DFT results

[r2SCAN+rVV10] brushite CaHPO₄·2H₂O: H 1s electron count per atom (filled states) = 0.4, DOS-weighted average of E − E_VBM over occupied H 1s states = -6.51 eV, P 3p electron count per atom (filled states) = 1.1, DOS-weighted average of E − E_VBM over occupied P 3p states = -4.67 eV, O 2p electron count per atom (filled states) = 5.1, DOS-weighted average of E − E_VBM over occupied O 2p states = -2.74 eV
[r2SCAN] Sc4GaPSe2 in P2/m: stiffness coefficient c11 = 146 GPa, stiffness coefficient c12 = 46.8 GPa, stiffness coefficient c13 = 53.0 GPa, stiffness coefficient c22 = 148 GPa, stiffness coefficient c23 = 57.9 GPa, stiffness coefficient c33 = 142 GPa
[r2SCAN] hexagonal Ca₃Rh₄Al₁₂ in P6₃/mmc: maximum ρλ over the transport axes = 60.0 ×10⁻¹⁶ Ω m²
[r2SCAN+rVV10] monoclinic C₅H₆BrClN₄ in C2/c: average QTAIM atomic volume of C = 7.3 Å³, average QTAIM atomic volume of H = 4.6 Å³, average QTAIM atomic volume of N = 14.9 Å³, average QTAIM atomic volume of Br = 30.9 Å³, average QTAIM atomic volume of Cl = 29.3 Å³
[r2SCAN] RhSbS in Pbca: electric field gradient Vzz at S = 5.60 ×10²¹ V/m², asymmetry parameter of the electric field gradient at S = 0.56, size of the S NMR quadrupolar coupling CQ = 9.39 MHz, highest NQR transition frequency for S = 4.93 MHz
[r2SCAN shifted to the HSE06 gap] rhombohedral K₃PdIn₃O₈ in R3̄m: n(E ⊥ c) at 589 nm = 2.10, real part of the refractive index for E ∥ c at 589 nm = 1.91
[r2SCAN] monoclinic Ca₂MgAu₂Al₃ in Cm: CIELAB lightness = 78, a* coordinate in CIELAB color space = -2, colour coordinate b* = -5, C* (CIELAB color) = 6
[r2SCAN] orthorhombic La₂Ag₃Au₄ in Fmmm: Ag–Ag nearest-neighbor distance = 2.75 Å, Au–Au nearest-neighbor distance = 2.89 Å, La–Au nearest-neighbor distance = 3.14 Å
[r2SCAN+rVV10] triclinic C₁₀H₁₄N₂O₂S in P1̄: C 2p electron count per atom (filled states) = 2.9, DOS-weighted average of E − E_VBM over occupied C 2p states = -4.28 eV, H 1s electron count per atom (filled states) = 0.6, DOS-weighted average of E − E_VBM over occupied H 1s states = -4.87 eV, O 2p electron count per atom (filled states) = 4.8, DOS-weighted average of E − E_VBM over occupied O 2p states = -3.51 eV
[r2SCAN] cubic ZnMn₂S₄ in Fd3̄m: G = 17.3 GPa, modulus of elasticity in tension = 48.4 GPa, Poisson's ratio = 0.40, theoretical density = 3.90 g/cm³, bulk modulus (K) = 83.2 GPa, universal anisotropy factor AU = 16
[r2SCAN] orthorhombic Cu₅Au₆Ga in Immm: DOS(EF) (with SOC) = 0.30 per eV per atom
[r2SCAN+U] orthorhombic CaNiMnO(PO₄)₂ in Pnma: electron effective mass m* = 0.95 m_0